Y3Au (#62)
functional: DFT (r2SCAN)
states at the Fermi level per eV per atom of its element (Y 4d): 0.95
states at the Fermi level per eV per atom of its element (Au 5d): 0.060

Rh2AuSi (#123)
functional: DFT (r2SCAN)
states at the Fermi level per eV per atom of its element (Rh 4d): 0.70
states at the Fermi level per eV per atom of its element (Au 5d): 0.18
states at the Fermi level per eV per atom of its element (Si 3p): 0.15

BiIn2SnSe4 (P2/m)
functional: r²SCAN+rVV10
states at the Fermi level per eV per atom of its element (Bi 6s): 0.012
states at the Fermi level per eV per atom of its element (Bi 6p): 0.19
states at the Fermi level per eV per atom of its element (In 5s): 0.39
states at the Fermi level per eV per atom of its element (In 5p): 0.081
states at the Fermi level per eV per atom of its element (Sn 5s): 0.10
states at the Fermi level per eV per atom of its element (Sn 5p): 0.33

RhIrCu (#186)
functional: DFT (r2SCAN)
states at the Fermi level per eV per atom of its element (Rh 4d): 1.10
states at the Fermi level per eV per atom of its element (Ir 5d): 0.91
states at the Fermi level per eV per atom of its element (Cu 3d): 0.24

Ca2PdCu3Sn4 (#115)
functional: DFT (r2SCAN)
states at the Fermi level per eV per atom of its element (Ca 3d): 0.37
states at the Fermi level per eV per atom of its element (Pd 4d): 0.31
states at the Fermi level per eV per atom of its element (Cu 3d): 0.12
states at the Fermi level per eV per atom of its element (Sn 5s): 0.073
states at the Fermi level per eV per atom of its element (Sn 5p): 0.52

Sr2La4As3O2 (#139)
functional: r²SCAN+rVV10
states at the Fermi level per eV per atom of its element (Sr 4d): 0.040
states at the Fermi level per eV per atom of its element (La 5d): 0.45
states at the Fermi level per eV per atom of its element (La 4f): 0.054
states at the Fermi level per eV per atom of its element (As 4s): 0.001
states at the Fermi level per eV per atom of its element (As 4p): 0.022
states at the Fermi level per eV per atom of its element (O 2p): 0.010

YScIn (I4mm)
functional: DFT (r2SCAN)
states at the Fermi level per eV per atom of its element (Y 4d): 0.57
states at the Fermi level per eV per atom of its element (Sc 3d): 0.60
states at the Fermi level per eV per atom of its element (In 5s): 0.014
states at the Fermi level per eV per atom of its element (In 5p): 0.23

NiIn2SnTe (#123)
functional: r²SCAN+rVV10
states at the Fermi level per eV per atom of its element (Te 5p): 0.24